Calculated properties

Formula, Symmetry, Case, Method, Remark, Result, lab value
MgRh4Zn3, R-3m, "(11-20) surface, 4.2 Å film", r2SCAN, -, average nearest-neighbor distance 2.568 Å; slab thickness d between the centres of the outermost atoms 2.921 Å; minimum interatomic distance 2.547 Å, -
Ga2AlB2As5, R3m, "neutral As vacancy (next to 3 Al and 1 Ga), 30-atom cell", HSE06, -, theoretical width of the largest electronic gap close to EF 0.577 eV; theoretical energy of the lowest unoccupied state relative to the highest occupied state 0.000 eV, -
NbSn2S4Se2, C2/m, "neutral V_Se center, periodic cell with 27 atoms", TASK, -, density of states within about 0.4 eV of the Fermi energy 0.258 states/eV per atom, -
CoGaGe, -, "(110) film, about 10 Å thick (on the ordered crystal's own axes)", PBEsol, -, density of states within about 0.2 eV of the Fermi energy 0.680 states/eV per atom, -
intermetallic AuAl, I4/mcm, "(100) surface, 13.1 Å slab", PBEsol, -, E_surf 0.7 J m-2, -
NaCl-type barium oxide, -, -, PBEsol, -, longitudinal wave speed cL in a polycrystal 4.560 km s⁻¹; aggregate shear-wave velocity VS 2.472 km s⁻¹; elastic Debye temperature θD 299.1 K, "longitudinal speed of sound = 4.523 km/s (rock salt, 298 K, adiabatic, Hill average of single-crystal constants, ultrasonic pulse), transverse speed of sound = 2.43 km/s (rock salt, 298 K, adiabatic, Hill average of single-crystal constants, ultrasonic pulse), Debye temperature = 296.4 K (rock salt, 280 K, from elastic constants, Hill average of single-crystal constants)"
Ba2LaRuS2O4, I4/mmm, -, HISS, not the ground state, magnetic moment per atom 0.3 μ_B/atom, -
Sc3GeN, P4/mbm, -, r2SCAN, -, E_form -1.3 eV atom⁻¹, -
molybdenum vanadium selenide (Mo3VSe8), P-6m2, -, LDA, -, density of states within about 0.4 eV of the Fermi energy 0.199 states/eV per atom; spin polarisation of the electronic states near the Fermi level -9.42 %; largest local spin magnetic moment μ_spin 0.964 μB, -
WB (tungsten monoboride), -, "(100) surface slab, thickness ≈ 10 Å, Mo substituted for the outermost W", r2SCAN, -, theoretical energy band gap 0.0 eV, -
lithium barium zirconium sulfide (Li2Ba2ZrS5), C2/m, "(010) surface, 6.0 Å slab", HISS+SOC, -, theoretical energy band gap 1.7 eV, -
Ge3Si, R3m, "As_Ge center (site 4 of 12), 1 out of 36", r2SCAN, -, energy of substitution 0.7 eV, -